Computed values

Q: What does harmonic transition-state theory on optB88-vdW//rev-vdW-DF2 give for the elementary step MoF6* + B* → MoF5* + BF* on Mo(111) (remark: the same calculation in rev-vdW-DF2 missed its lab check on barriers; the path may rise further; only an estimate, as no saddle converged)?
A: The log10 k_fwd (s⁻¹ per site, unit coverages) at 200 °C is 6.4, the log10 k_fwd (s⁻¹ per site, unit coverages) at 300 °C is 7.2, the log10 k_fwd (s⁻¹ per site, unit coverages) at 400 °C is 7.7 and the log10 of the reverse rate coefficient in s⁻¹ per surface site at 300 °C, for unit coverages of the reacting species is -8.7.

Task: estimate the harmonic transition-state theory on optB88-vdW//rev-vdW-DF2 result for the reaction N2H4* → NH2NH* + H* on Ru(0001) precovered with 2.5 acac per nm² (1.59 nm² cell, acac: acetylacetonate) (remark: the same calculation in rev-vdW-DF2 missed its lab check on clean surfaces' barriers; the barrier may be too high, as the path starts above the reactants' lowest state).
Answer: base-10 logarithm of the forward reaction rate constant in s⁻¹ at 200 °C 2.5, base-10 logarithm of the forward reaction rate constant in s⁻¹ at 300 °C 4.5, base-10 logarithm of the forward reaction rate constant in s⁻¹ at 400 °C 6.0 and log10 of the reverse rate coefficient in s⁻¹ per surface site at 300 °C, for unit coverages of the reacting species 4.9